First-principles data

compound, space group, functional, remark, result
Nb6InS8, P-3, r2SCAN, -, λ at the reflectance dip 620 nm; reflectance R(λ_dip) 43 %
C6H4Cu2N2S2, Ama2, r2SCAN+rVV10, elastically unstable, density 2.53 g/cm^3
Na3Gd(BO3)2, P21/c, r2SCAN, -, O 2p electron count per atom (filled states) 5.0; occupied O 2p band center relative to the valence band maximum -2.38 eV
GaNi2Ti2, Immm, r2SCAN, -, (ρλ)_max (worst transport axis) 17.5 ×10⁻¹⁶ Ω m²